## AgMnHf [I4mm]
LDA results
net magnetization: 0.79 μB/atom

## TiPd3 [Pmmn], +3% biaxial strain in the (001) plane
MEAM (force field) results
total energy per atom referenced to zero strain: 19.20 meV atom⁻¹
⟨σ_∥⟩ (tension positive): 6.567 GPa